Calculated properties

Ni$_6$HfSi$_4$ (R$\bar{3}$m, no. 166), (11$\bar{2}$3) slab, no spin
functional: DFT-PBEsol
E$_{surf}$: 2.08 J m-2